Simulation summary

When AsSI in P21/m is calculated with r²SCAN+D4, the effective mass of electrons is 0.28 m_0. We ran r²SCAN+D4 on As4 B1 Ga1 In2 in Pmm2 (remark: doubtful: the gap is so narrow that the bands may be inverted) and found that its effective mass of electrons is 0.03 m_0. We ran GAM on Ag1 Cd1 Cu1 S4 Sn1 in I-4 and found that its effective mass of electrons is 0.11 m_0. When aluminum orthoarsenate (AlAsO4) in P2/c is calculated with r²SCAN+D3(BJ)-ATM, the effective mass of electrons is 0.38 m_0. When Ba1 Br4 Cl4 Sr3 in I4mm is calculated with DFT-r2SCAN (remark: doubtful), the effective mass of electrons is 0.43 m_0. When Zn3TeN4 in I-42m is calculated with DFT (LDA), the effective mass of electrons is 0.08 m_0. When Ga2 Mg1 Se3 Te1 in P1 is calculated with DFT-r2SCAN, the effective mass of electrons is 0.21 m_0. When SnGe3Si2N8 in R-3m is calculated with MS0, the effective mass of electrons is 0.33 m_0. We ran DFT-HSE06 on Cl1 I1 Na1 in P1 and found that its effective mass of electrons is 0.88 m_0. We ran DFT-r2SCAN on Ca1 O6 Pb1 Ti2 in Pmm2 (remark: doubtful) and found that its effective mass of electrons is 0.93 m_0. We ran DFT-PBEsol on BeCdZn2O4 in R3m and found that its effective mass of electrons is 0.17 m_0. When B1 Ga3 P4 in Amm2 is calculated with DFT-PBEsol (remark: doubtful), the effective mass of electrons is 0.38 m_0. We ran DFT (LDA) on Ga1 N5 Sc4 in I4/m (remark: doubtful) and found that its effective mass of electrons is 0.33 m_0. When Bi1 I1 O6 Rb2 in Fm-3m is calculated with TASK, the effective mass of electrons is 0.31 m_0. When Al2 Li2 S3 Se1 in C2 is calculated with r²SCAN+D3(BJ)-ATM, the effective mass of electrons is 0.42 m_0. When half-Heusler HfPtGe in F-43m is calculated with LDA (VWN) (remark: doubtful), the effective mass of electrons is 0.28 m_0. When Mg2 S2 Se3 Zn3 in Cm is calculated with DFT-PBEsol, the effective mass of electrons is 0.16 m_0. We ran MVS on InAlO3 in R3m and found that its effective mass of electrons is 0.30 m_0. We ran DFT-PBEsol on Ag1 Ga2 Li1 S4 in I-42m and found that its effective mass of electrons is 0.23 m_0. We ran DFT-PBEsol on AlGaTa2O8 in Cm (remark: doubtful) and found that its effective mass of electrons is 1.33 m_0. We ran DFT (LDA) on Cd1 Cu2 S1 Se1 Si1 Te2 in P1 and found that its effective mass of electrons is 0.08 m_0. We ran DFT-r2SCAN on Hf1 N2 O1 Ti1 in I4mm (remark: doubtful) and found that its effective mass of electrons is 0.37 m_0. When Al3 Bi2 In1 P2 in Amm2 is calculated with DFT-HSE06, the effective mass of electrons is 0.09 m_0. We ran DFT-r2SCAN on Ag3 Li3 O8 Sb2 in R3 and found that its effective mass of electrons is 0.36 m_0. We ran mBJ on Al1 B3 Ga1 N5 in R3m and found that its effective mass of electrons is 0.49 m_0. We ran DFT-HSE06 on Ag1 Br4 I2 Na2 Y1 in P1 and found that its effective mass of electrons is 0.91 m_0. We ran DFT (LDA) on Cd1 Mg2 Sn2 Te5 in R3m (remark: doubtful: the gap is so narrow that the bands may be inverted) and found that its effective mass of electrons is 0.51 m_0. We ran TASK on barium aluminum sulfide (BaAl2S4) in Ama2 and found that its effective mass of electrons is 0.69 m_0. When Bi1 Mg2 Sb1 Sr1 in P3m1 is calculated with GLLB-SC, the effective mass of electrons is 0.32 m_0. When Ba1 O1 Pb1 Sb2 Sr2 in I4mm is calculated with DFT-PBEsol, the effective mass of electrons is 0.34 m_0. We ran BEEF-vdW on Ag2Hg2Sc2TeS5 in P1 and found that its effective mass of electrons is 0.32 m_0. When F1 K2 O3 Sb1 in I4mm is calculated with DFT-PBEsol, the effective mass of electrons is 0.45 m_0.